Simulation summary

compound & functional & remark & result \\
\hline
tetragonal Cu$_{2}$CdSnS$_{4}$ (001)/cubic PtP$_{2}$ (100) interface & r2SCAN+rVV10 & - & separation work 0.978 J m⁻²; minimum atom–atom distance between film and substrate 2.24 angstrom; interface dipole Δ -0.275 eV \\
P63mc InN(11-20) on F-43m GaAs(110) & r2SCAN+rVV10 & - & separation work 1.09 J m⁻²; minimum atom–atom distance between film and substrate 1.93 angstrom; interface dipole Δ -0.167 eV \\
Fm-3m Pt(100) on Pnma BaCeO3(010) & r2SCAN+rVV10 & this method failed a lab check: work of separation & separation work 1.65 J m⁻² \\
cubic Xe (100)/tetragonal InGaAs$_{2}$ (100) [zincblende (110)] interface & r2SCAN+rVV10 & - & separation work 0.131 J m⁻²; minimum atom–atom distance between film and substrate 3.95 angstrom; interface dipole Δ -0.179 eV \\
hcp Os (10$\bar{1}$0)/hexagonal ZrNi$_{3}$ (10$\bar{1}$0) interface & r2SCAN+rVV10 & - & separation work 6.23 J m⁻²; minimum atom–atom distance between film and substrate 2.59 angstrom; contact potential 0.407 eV \\
cubic KCl (100)/monoclinic LaVO$_{4}$ (001) interface & r2SCAN+rVV10 & - & separation work 0.375 J m⁻²; minimum atom–atom distance between film and substrate 2.74 angstrom; interface dipole Δ -1.01 eV \\
hexagonal LaZn$_{5}$ (0001)/tetragonal ZnF$_{2}$ (101) interface & r2SCAN+rVV10 & this method failed a lab check: work of separation & separation work 1.26 J m⁻² \\
fcc Ag (111)/tetragonal ZrO$_{2}$ (100) interface, coincidence cell 4 & r2SCAN+rVV10 & this method failed a lab check: work of separation & separation work 0.942 J m⁻² \\